DFT results

Compound; Space group; System; Method; Remark; Result
SnHf3O2; C2/m; -; DFT-PBEsol; -; "electronic density of states near the Fermi level (within about 0.4 eV) 0.385 states/eV per atom; GH 77.07 GPa; aggregate Young's modulus Y (VRH) 198.6 GPa; Poisson's ratio from the Hill-averaged bulk and shear moduli 0.288; longitudinal wave velocity of the polycrystalline aggregate 4.605 km s⁻¹; polycrystalline transverse sound velocity 2.511 km s⁻¹"
Pd9Ca2Sr; R-3m; -; WC; doubtful: the average over energy may be far from the value at the Fermi level itself, and can even change the other way; electronic density of states near the Fermi level (within about 0.4 eV) 0.635 states/eV per atom
RhTiP; Pnma; using the ZrRhP cell parameters; DFT-PBEsol; -; electronic density of states near the Fermi level (within about 0.4 eV) 0.483 states/eV per atom
Nb2TaSi6; I212121; ordering with I212121 symmetry, 67% of pairs unlike; DFT-PBEsol; -; "electronic density of states near the Fermi level (within about 0.4 eV) 0.320 states/eV per atom; GH 149.9 GPa; aggregate Young's modulus Y (VRH) 356.6 GPa; maximum zone-centre vibrational frequency of the computational cell 406.8 1/cm; total energy with respect to the C222-ordered phase 0.030 meV per atom; Poisson's ratio from the Hill-averaged bulk and shear moduli 0.189"